Calculations on Au migration by the vacancy mechanism in MoP in P-6m2 (on Mo's site, paired with a vacancy of Mo) with PBEsol on r2SCAN geometries (remark: not checked against measurements; a structure wasn't relaxed in its final electronic state) yield a solute–vacancy binding energy (positive = attractive) of 0.30 eV.
Calculations on wurtzite Al₀.₆₇Sc₀.₃₃N doped with 16.7% Y on the cation sites ((0001) film at -1% biaxial strain, one quasi-random Al24Sc16Y8N48 cell, lowest unconstrained path found for polarization reversal in 48 formula units) with LDA (remark: not checked against measurements) yield a switching barrier E_b of 48.2 meV per formula unit.
Calculations on a t-Hf₀.₅Zr₀.₅O₂ (101) slab in vacuum (P42/nmc, 5 cation layers) (indexed on a 3.6 × 3.6 × 5.2 Å cell, Hf and Zr in alternate planes, with 1 H2O taken up on each face per 45 Å² cell) with LDA on r2SCAN+rVV10 geometries (remark: the same calculation in r2SCAN+rVV10 missed its lab check; the bare film is only metastable) yield a [E(slab + n H₂O) − E(bare slab) − n E(H₂O)]/n of -2.026 eV.
With r²SCAN, we obtain for Cl-doped Σ13 (314̄0)[0001] symmetric tilt grain boundary in hcp Ru (most stable site, one solute atom per 0.83 nm²) a r_min(Cl–Ru) measured from the solute of 2.30 Å, a Bader charge of the Cl solute of -0.50 e, a Hirshfeld magnetic moment of the Cl solute of 0.00 Bohr magnetons and a Voronoi cell volume of the Cl solute of 16.0 Å^3.
Calculations on the reaction O-H* + O-Y(C5H5)2* → (O)2Y(C5H5)* + CpH (later ligand exchange; following O-H* + YCp3 → O-Y(C5H5)2* + CpH; the grafted Y is bonded to one O and one OH of the surface) on hydroxylated Y₂O₃ (bixbyite) (111), 3.1 bridging OH/nm^2 (1.94 nm² cell) with RPBE//r2SCAN+rVV10 (remark: not checked against measurements; includes a rearrangement after desorption) yield a desorption energy of the gaseous product of -1.03 eV.
Calculations on the reaction Rh(acac)(cod)* → Rh(CH3C(O)CHC(CH2)O)(cod)* + H* on Rh(100) (acac: acetylacetonate, cod: 1,5-cyclooctadiene) with harmonic transition-state theory on RPBE//rev-vdW-DF2 yield a log10(k_f/s⁻¹) at 200 °C of 4.7, a log10(k_f/s⁻¹) at 300 °C of 6.0, a log10(k_f/s⁻¹) at 400 °C of 7.0 and a log10 of the reaction probability per incident gas molecule at 300 °C of -13.4.
Calculations on Cl on C's site next to P on Si's site in 4H-SiC in P63mc (4H polytype, charge -1, spin 1/2, on the hexagonal site of C and the quasi-cubic site of Si, about C1 symmetry, nucleus: C with 4 Si at 1.83 to 1.89 Å, 1.83 Å from the atom with the most spin) with HSE06 yield an A_iso(¹³C) of 27.2 MHz, an axial component b of the carbon-13 hyperfine tensor (A∥ = a + 2b) of 2.52 MHz, a net unpaired spin inside the atomic Voronoi polyhedron of 0.033 electrons, a spin-up minus spin-down s occupation in the atom's PAW sphere of 0.004 electrons and a p-projected spin magnetization within the atom's PAW sphere of 0.008 electrons.
With r2SCAN with a full core hole, we obtain for an O atom (neighbours Ga at 1.78 Å (which has 4 O), Zn at 1.91 Å (5 O), Zn at 2.02 Å (5 O)) in amorphous 1:4:1 indium-gallium-zinc oxide (defect-free, quenched sample 5, 1 eV broadening, energy scale calibrated to ZnO's measured peak) (remark: not checked against measurements; a learned potential made the glass) an O K-edge absorption cross section at the 1st of 4 peaks of 1.26 Mb, a σ_abs at O K-edge peak 2 of 4 of 0.56 Mb, an O K-edge XAS peak height (absolute cross section, 3rd of 4 peaks) of 0.44 Mb and an absolute height of the 4th of 4 oxygen K-edge XAS peaks of 0.49 Mb.
With HSE06-D3(BJ)//r2SCAN+rVV10, we obtain for the etch step (*Ge)2GeBr2 + Br2(g) → (*Ge)GeBr3 + *GeBr (Br2 breaking the Ge-Ge back bond; once the site has reacted with 1 HBr) on H/Ge(100)-(2×1) with H-Ge-Ge-H dimers (1.28 nm² cell) (remark: its k-points omit Γ, so the gap may be too wide) a computed band gap of the thin slab before the reaction step, including surface states of 1.85 eV, an E_HOMO − E_vac of the slab before reaction of -5.41 eV, a vacuum-aligned LUMO level of the starting slab of -3.57 eV, a computed band gap E_g of the thin slab after reaction (surface states included, any gas-phase product removed) of 1.49 eV, a highest occupied eigenvalue of the reacted slab, referenced to the vacuum level, with no gas-phase products present of -5.89 eV and a lowest unoccupied energy level of the slab relative to vacuum after the reaction step and removal of any gaseous product of -4.40 eV.
Calculations on a nearest-neighbor Re(W)–N(Se) pair in 2H-WSe₂ (2H polytype, at the measured lattice, charge 0, Cs symmetry) with HSE06 yield an average distance between the defect N atom and 2 neighboring W atoms of 2.002 Å.
Calculations on Mo(CO)₆ on the hydroxylated (001) facet of monoclinic-phase HfO₂ bearing 7.6 bridging OH nm⁻² (coverage 0.95 per nm², intact) with HSE06-D3//r2SCAN+rVV10 (remark: not checked against measurements) yield an energy of adsorption, negative when adsorption is favorable of -0.84 eV.
Calculations on polar orthorhombic (Pca21) Hf0.25Zr0.75O2 with Mg on 6.25% of the cation sites and compensating vacancies on 3.12% of the O sites (stress-free, one quasi-random Zr23Hf7Mg2O62 cell) with HSE06 (remark: not checked against measurements) yield a bulk modulus K (VRH) of 202 GPa and a modulus of rigidity (Hill average) of 97 GPa.
Calculations on the reaction Ta(NMe2)5 → Ta(NMe2)4* + NMe2* (dissociative adsorption) on adsorbate-free W(110) (1.13 nm² cell) with rev-vdW-DF2//r2SCAN+rVV10 (remark: not checked against measurements; other bonds change too) yield a reaction energy from separated reactants to product of -2.99 eV.
With transition-state theory on rev-vdW-DF2, we obtain for a single bismuth adatom on the hydrogen-terminated (111) surface of silicon (one hydrogen atom per top-layer atom) (remark: the same calculation in r2SCAN+rVV10 missed its lab check on barriers; the search for paths was incomplete; it has partly or wholly broken a bond of the surface; assumes that the spin changes freely along the path; the prefactor is assumed, and may be tenfold off) a hopping rate per path in the easiest direction at 25 °C of 1.4e-06 s⁻¹, a hopping rate per path in the easiest direction at 100 °C of 0.0096 s⁻¹, a hopping rate per path in the easiest direction at 250 °C of 250 s⁻¹ and a hopping rate per path in the easiest direction at 400 °C of 76000 s⁻¹.
With r2SCAN on HSE06 geometries, we obtain for Sn on Ga's site next to Zn on Ga's site in InGaZnO4 in P2/m (Ga and Zn ordered in rows, charge +1, spin 1/2, about C1 symmetry, nucleus: In with 6 O at 2.15 to 2.23 Å, 4.64 Å from the atom with the most spin) (remark: the isotropic part lacks core polarization) a ¹¹⁵In isotropic hyperfine constant of -32.5 MHz and a ¹¹⁵In dipolar hyperfine coupling T (A∥ = A_iso + 2T) of 0.49 MHz.
With CCSD(T)//ωB97X-D3(BJ), we obtain for the gas-phase dissociative electron attachment e⁻ + PhPO3H2 → Ph + PO(OH)2⁻ (parent molecule: phenylphosphonic acid) (remark: not checked against measurements) a thermochemical threshold at 0 K of 2.00 eV.